{"formula": "triclinic CaSi2O5", "case": "boron atom occupying a silicon lattice site (site 2 of 5), 1 in 8", "xc": "HISS", "remark": "doubtful", "theoretical widest gap near the Fermi level [eV]": 4.192}
{"formula": "Zr2Ge3SiN8", "sg": "R3m, #160", "case": "antimony atom occupying a silicon lattice site, 1 in 4", "xc": "HSE06", "theoretical widest gap near the Fermi level [eV]": 0.656, "theoretical gap between filled and empty levels [eV]": 0.579, "net spin moment of the cell [μB]": 1, "largest spin moment on one atom [μB]": 0.287}
{"formula": "B6P2AsSb3", "sg": "P3m1, #156", "case": "neutral vacant antimony site (site 2 of 3), 48-atom cell", "xc": "r2SCAN+rVV10", "remark": "doubtful: the moment doesn't fit the electron count, so bands are partly filled on this k-mesh", "net spin moment of the cell [μB]": 0.888, "largest spin moment on one atom [μB]": 0.345}
{"formula": "ScVO3", "sg": "Pnma", "case": "(001) surface, 7.5 Å film", "xc": "HSE06", "ionization potential [eV]": 5.42}
{"formula": "Mg5NiO6", "sg": "C2/m, #12", "case": "neutral vacant oxygen site (site 2 of 2), 36-atom cell", "xc": "RS-DDH", "theoretical gap between filled and empty levels [eV]": 2.869, "net spin moment of the cell [μB]": 6, "largest spin moment on one atom [μB]": 1.702}
{"formula": "NbW3SSe7", "sg": "Pm, #6", "case": "neutral vacant selenium site (site 2 of 7), 24-atom cell", "xc": "optB88-vdW", "density of states within about 0.4 eV of the Fermi level [states/eV per atom]": 0.406}
{"formula": "(110) FePt4Pd4 surface", "sg": "I4/mmm, #139", "case": "11.6 Å film", "xc": "PBEsol", "net moment [μB per atom]": 0.56}
{"formula": "(010) TaMoSi surface", "sg": "Ima2, #46", "case": "6.0 Å film", "xc": "r2SCAN+SOC", "work function [eV]": 4.01}
{"formula": "rutile iridium dioxide", "xc": "MACE-MPA-0 (machine-learned potential)", "energy of formation [eV per atom]": -0.94, "experiment": "formation enthalpy -241.5 kJ/mol (298 K)"}
{"formula": "Ag5Cu", "sg": "P4/mmm, #123", "xc": "PET-OMat-S (machine-learned potential)", "lowest optical phonon at the zone centre (negative if imaginary) [cm⁻¹]": 54.29}
{"formula": "Ga4As3Sb", "sg": "C2221", "case": "Se substituting for As (site 1 of 2), 1 in 12", "xc": "r2SCAN", "lattice constant a [Å]": 11.64, "lattice constant b [Å]": 11.61, "lattice constant c [Å]": 5.807, "mean distance from the doped site to its 4 nearest neighbours [Å]": 2.593, "change in volume per atom [%]": 1.437}
{"formula": "Co2Ag3Al3", "sg": "Cm", "xc": "HSE06", "remark": "doubtful: it includes the strain energy of another functional's geometry", "energy of formation [eV per atom]": -0.08}
{"formula": "Hf2Mn3Fe", "sg": "P63/mmc, #194", "xc": "PBEsol", "elastic constant C13 [GPa]": 159.6, "elastic constant C33 [GPa]": 351.9, "elastic constant C44 [GPa]": 79.42, "largest spin moment on one atom [μB]": 1.129, "Poisson's ratio (Hill average)": 0.333, "longitudinal speed of sound in a polycrystal [km/s]": 4.716}
{"formula": "(001) Ca3Pt4Ga2 surface", "sg": "C2/m, #12", "case": "16.9 Å film", "xc": "HSE06", "theoretical band gap [eV]": 0.00}
{"formula": "(11-20) mitrofanovite Pt3Te4 surface", "case": "6.0 Å film", "xc": "MS-B86bl", "density of states within about 0.2 eV of the Fermi level [states/eV per atom]": 0.559}
{"formula": "BaMn2Sn2", "sg": "I4/mmm, #139", "xc": "HSE06", "density of states within about 0.4 eV of the Fermi level [states/eV per atom]": 0.181, "largest spin moment on one atom [μB]": 4.315}